Computed values

* initially pristine α-Al2O3(0001) after substitution of 2 Br for each of 5.1 O atoms per nm², removal of one surface atom as AlBr3(g), periodic surface cell, 1.37 nm² in area: RPBE//r2SCAN+rVV10 (remark: not checked against measurements; a rebuilt layer, which a real surface needn't reach; an upper bound) removal energy at the easiest site found, with any ligands taken from the surface -0.23 eV
* Si0.5Ge0.5(100)-(2×1), initially with one H on each dimer atom, in which 0.8 H per nm² have been swapped for I, removal of one surface atom as GeI(g), periodic surface cell, 1.23 nm² in area: HSE06//r2SCAN+rVV10 (remark: not checked against measurements; an upper bound; one random arrangement of the alloy) removal energy at the easiest site found, with any ligands taken from the surface 5.10 eV
* restructured pre-fluorinated rutile TiO2(110) carrying terminal and bridge-bonded F, following adsorption of 1.7 HF molecules per nm², removal of one surface atom as H2O(g), periodic surface cell, 1.15 nm² in area: r2SCAN+rVV10 (remark: not checked against measurements; a rebuilt layer, which a real surface needn't reach; an upper bound; sensitive to the slab's thickness) removal energy at the easiest site found, with any ligands taken from the surface 1.90 eV
* initially unpassivated, dimerized germanium (100) in the buckled p(2×2) structure, after adsorbing 9.4 hydrogen atoms per nm², removal of one surface atom as GeH4(g), periodic surface cell, 1.28 nm² in area: HSE06//r2SCAN+rVV10 (remark: not checked against measurements; a rebuilt layer, which a real surface needn't reach; an upper bound) removal energy at the easiest site found, with any ligands taken from the surface 3.32 eV
* β-Si3N4(0001) (6.0 OH/nm², 6.0 NH/nm²) after Cl substitution of 6.0 OH/nm², removal of one surface atom as SiCl4(g), periodic surface cell, 1.50 nm² in area: r2SCAN+rVV10 (remark: not checked against measurements; an upper bound; the starting surface has a lower form) removal energy at the easiest site found, with any ligands taken from the surface 8.41 eV
* HCl/a-HfO2 (coverage 10.0 nm⁻², clean starting surface), removal of one surface atom as HfCl4(g), periodic surface cell, 1.20 nm² in area: rev-vdW-DF2//r2SCAN+rVV10 (remark: not checked against measurements; a rebuilt layer, which a real surface needn't reach; an upper bound; one patch of a glass that a learned potential made) removal energy at the easiest site found, with any ligands taken from the surface 1.28 eV
* initially unpassivated, dimerized silicon (100) in the buckled p(2×2) structure, after adsorbing 6.8 hydrogen atoms per nm², removal of one surface atom as SiH4(g), periodic surface cell, 1.18 nm² in area: r2SCAN+rVV10 (remark: not checked against measurements; an upper bound) removal energy at the easiest site found, with any ligands taken from the surface 5.99 eV
* bare Al(110) following nitrogen adsorption, 8.9 × 10¹⁴ cm⁻² N added, removal of one surface atom as Al(g), periodic surface cell, 0.90 nm² in area: rev-vdW-DF2//r2SCAN+rVV10 (remark: not checked against measurements; a rebuilt layer, which a real surface needn't reach; an upper bound) removal energy at the easiest site found, with any ligands taken from the surface 3.59 eV
* bare Cu(111) following oxygen adsorption, 27.3 × 10¹⁴ cm⁻² O added, removal of one surface atom as CuO(g), periodic surface cell, 0.66 nm² in area: RPBE//r2SCAN+rVV10 (remark: not checked against measurements; a rebuilt layer, which a real surface needn't reach; an upper bound) removal energy at the easiest site found, with any ligands taken from the surface 4.11 eV
* HBr/a-InGaZnO4 (coverage 1.7 nm⁻², clean starting surface), removal of one surface atom as H2O(g), periodic surface cell, 1.16 nm² in area: RPBE//r2SCAN+rVV10 (remark: not checked against measurements; a rebuilt layer, which a real surface needn't reach; an upper bound; one patch of a glass that a learned potential made) removal energy at the easiest site found, with any ligands taken from the surface 1.57 eV
* (0001) face of 4H-SiC, each outermost silicon atom capped by one OH, after exchanging 6.1 OH per square nanometer for chlorine, removal of one surface atom as CCl4(g), periodic surface cell, 0.98 nm² in area: r2SCAN+rVV10 (remark: not checked against measurements; an upper bound; on the hexagonally stacked one of this polytype's two terraces; the starting surface has a lower form) removal energy at the easiest site found, with any ligands taken from the surface 14.29 eV
* initially bare monoclinic ZrO2(-111), after adsorbing 5.3 HBr per nm², removal of one surface atom as H2O(g), 1.33 nm² cell: r2SCAN+rVV10 (remark: not checked against measurements; a rebuilt layer, which a real surface needn't reach; an upper bound) removal energy at the easiest site found, with any ligands taken from the surface 1.44 eV
* rearranged form of α-cristobalite SiO2(101) with NH2, after replacing 3.7 NH2 per nm² by Cl, removal of one surface atom as SiCl4(g), 1.63 nm² cell: r2SCAN+rVV10 (remark: not checked against measurements; an upper bound; the surface is metastable, as it has a lower form) removal energy at the easiest site found, with any ligands taken from the surface 13.42 eV
* H adsorbed on clean TiN(100), coverage 1.4 nm⁻², removal of one surface atom as TiH(g), periodic surface cell, 0.71 nm² in area: RPBE//r2SCAN+rVV10 (remark: not checked against measurements; an upper bound) removal energy at the easiest site found, with any ligands taken from the surface 7.24 eV
* initially bare Pt(111), after adsorbing 5.0 Cl per nm², removal of one surface atom as PtCl4(g), 0.80 nm² cell: r2SCAN+rVV10 (remark: not checked against measurements; an upper bound; r2SCAN+rVV10's magnetism here may be an artefact) removal energy at the easiest site found, with any ligands taken from the surface 6.79 eV
* initially bare GaAs(110), after adsorbing 13.3 Cl per nm², removal of one surface atom as AsCl3(g), 1.35 nm² cell: rev-vdW-DF2//r2SCAN+rVV10 (remark: not checked against measurements; a rebuilt layer, which a real surface needn't reach; an upper bound) removal energy at the easiest site found, with any ligands taken from the surface 1.76 eV
* F/diamond(100), coverage 4.0 F nm⁻², adsorbed on the clean 2×1 reconstruction with symmetric dimers, removal of one surface atom as CF(g), periodic surface cell, 1.01 nm² in area: HSE06//r2SCAN+rVV10 (remark: not checked against measurements; an upper bound; r2SCAN+rVV10's magnetism here may be an artefact) removal energy at the easiest site found, with any ligands taken from the surface 8.57 eV